* C<sub>12</sub>H<sub>15</sub>ClN<sub>2</sub>OS (space group P-1): r²SCAN+rVV10 energy offset between the first and second valence bands 0.01 eV